an O vacancy–NH complex near the amorphous SiO₂/amorphous InGaZnO₄ interface (model 2) (0.4 Å into the amorphous SiO2 from interface 1) was studied in DFT-HSE06 (remark: one site in one model; includes a wider rearrangement of the stack; not checked against measurements), where its passivation reaction energy (negative if exothermic) exchanging atoms with N2 molecules and H2 molecules (Fermi level at mid-gap of amorphous InGaZnO4) equals -0.92 eV and its passivation reaction energy (negative if exothermic) from NH3, releasing H2 (Fermi level at mid-gap of amorphous InGaZnO4) equals 0.19 eV. A Si dangling bond (backed by three Si, a model of the Pb1 centre) with added NH2 near the interface of (001) silicon with a SiO₂ overlayer (0.7 Å into the Si from interface 2) was studied in DFT-r2SCAN (remark: one site in one model; the site was built around H, so may be tight; a lower structure may be missing; not checked against measurements), where its passivation reaction energy (negative if exothermic) exchanging atoms with N2 molecules and H2 molecules (Fermi level at mid-gap of Si) equals -2.24 eV and its passivation reaction energy (negative if exothermic) from NH3, releasing 1/2 H2 (Fermi level at mid-gap of Si) equals -1.25 eV. Within HISS, an O vacancy with added NH near the interface of Si4O5N2 on Si(001) (0.3 Å into the amorphous Si4O5N2 from interface 1) (remark: one site in one model; not checked against measurements) is found to have a passivation reaction energy (negative if exothermic) exchanging atoms with N2 molecules and H2 molecules (Fermi level at mid-gap of Si) of -2.47 eV and a passivation reaction energy (negative if exothermic) from NH3, releasing H2 (Fermi level at mid-gap of Si) of -1.25 eV. a near-interface O vacancy with added NH, for a-Al₂O₃ on a-InGaZnO₄ (6.4 Å into the amorphous InGaZnO4 from interface 1) was studied in HISS (remark: one site in one model; the defect moves or rebonds away from this site; a lower structure may be missing; the passivant doesn't stay bonded at the defect; includes a wider rearrangement of the stack; not checked against measurements), where its passivation reaction energy (negative if exothermic) exchanging atoms with N2 molecules and H2 molecules (Fermi level at mid-gap of amorphous InGaZnO4) equals 0.15 eV and its passivation reaction energy (negative if exothermic) from NH3, releasing H2 (Fermi level at mid-gap of amorphous InGaZnO4) equals 1.37 eV.